First-principles data

## rhombohedral elemental antimony (space group R3̄m, rhombohedral), (0001) surface plane, 3.7 Å film
PW91+SOC results
electron affinity (EA): 4.2 eV

## GaAlAsSb (space group Pmm2, orthorhombic)
DFT (PBE) results
Hill shear modulus: 33.29 GPa
aggregate Young's modulus Y (VRH): 82.95 GPa

## AlInS₃ (space group R3c, rhombohedral)
r2SCAN+rVV10 results
electron effective mass: 0.17 m0

## TiCoNiSi6 (space group I4mm)
r2SCAN meta-GGA results
remark: doubtful: it includes the strain energy of another functional's geometry
formation energy per atom: -0.4 eV/atom

## RuCoAl₂ (space group P4/mmm, tetragonal), (110) surface plane, 8.2 Å film
DFT-LDA results
WF: 5.0 eV

## Ga₃AlAs₂Bi₂ (space group Pm, monoclinic), silicon replacing gallium (site 3 of 3), 16.7% Si
WC results
N(E) within ~0.4 eV of EF: 0.178 states/eV per atom

## Zn5S3Se2 (space group Cm), neutral Se interstitial, 30-atom cell
HSE06@PBE results
calculated largest energy gap near the Fermi level: 2.338 eV
calculated occupied-unoccupied gap: 2.338 eV

## Sr₂ZrRuO₆ (space group I4/m, tetragonal)
DFT (PBEsol) results
N(E) within ~0.4 eV of EF: 0.295 states/eV per atom
near-EF spin polarization: -59.88 %
maximum spin magnetic moment on a single atom: 1.387 μ_B